At the DFT-r2SCAN level, Be2Mn2Al3Rh5Se16 (P2) shows a shear modulus of 41 GPa and a Young's modulus of 107 GPa. At the DFT-r2SCAN level, MgLa2 (I4/mmm) shows a shear modulus of 20 GPa and a Young's modulus of 48 GPa. According to DFT-r2SCAN, InGaF6 (R-3) has a shear modulus of 33 GPa and a Young's modulus of 73 GPa. At the DFT-r2SCAN level, OsFeNbTaSb2 (Pmm2) shows a shear modulus of 85 GPa and a Young's modulus of 223 GPa. According to DFT-r2SCAN, YNa3Si6O15 (C2/m) has a shear modulus of 38 GPa and a Young's modulus of 98 GPa. According to DFT-r2SCAN, RbNa2ScP2O8 (P-3m1) has a shear modulus of 46 GPa and a Young's modulus of 113 GPa. At the DFT-r2SCAN level, In4Rb9As7 (P-1) shows a shear modulus of 9 GPa and a Young's modulus of 23 GPa. At the r2SCAN+rVV10 level, Li2Sn(OH)6·2H2O (P21/c) shows a shear modulus of 22 GPa and a Young's modulus of 57 GPa. At the DFT-r2SCAN level, Cs3NaHf2O6 (Ima2) shows a shear modulus of 18 GPa and a Young's modulus of 47 GPa. At the r2SCAN+rVV10 level, NdAsSe (Pnma) shows a shear modulus of 49 GPa and a Young's modulus of 122 GPa. At the r2SCAN+rVV10 level, InCa2Sb13 (Fm-3m) shows a shear modulus of 14 GPa and a Young's modulus of 39 GPa. At the r2SCAN+rVV10 level, SbS2 (C2/m) shows a shear modulus of 17 GPa and a Young's modulus of 42 GPa. According to DFT-r2SCAN, Hf8C5 (R-3m) has a shear modulus of 115 GPa and a Young's modulus of 284 GPa. At the DFT-r2SCAN level, CdBaPF (P4/nmm) shows a shear modulus of 29 GPa and a Young's modulus of 74 GPa. At the DFT-r2SCAN level, AgCdZn2 (Cmcm) shows a shear modulus of 33 GPa and a Young's modulus of 87 GPa. According to DFT-r2SCAN, TiAuIn (F-43m) has a shear modulus of 47 GPa and a Young's modulus of 125 GPa. According to r2SCAN+U, MoVO5F (Pc) has a shear modulus of 36 GPa and a Young's modulus of 81 GPa. According to r2SCAN+rVV10, CdBiBaKO6 (F-43m) has a shear modulus of 41 GPa and a Young's modulus of 104 GPa. According to DFT-r2SCAN, CuCs3SiTe4 (P21/c) has a shear modulus of 5 GPa and a Young's modulus of 13 GPa. At the DFT-r2SCAN level, CaInF3 (R3m) shows a shear modulus of 18 GPa and a Young's modulus of 46 GPa. At the r2SCAN+U level, MnLiF3 (Pc) shows a shear modulus of 25 GPa and a Young's modulus of 66 GPa. At the DFT-r2SCAN level, OsRuReB6 (Ama2) shows a shear modulus of 247 GPa and a Young's modulus of 596 GPa. According to DFT-r2SCAN, Hf3ScN4 (Pm-3m) has a shear modulus of 185 GPa and a Young's modulus of 451 GPa. According to DFT-r2SCAN, chalcopyrite-type LiPN2 has a shear modulus of 107 GPa and a Young's modulus of 258 GPa.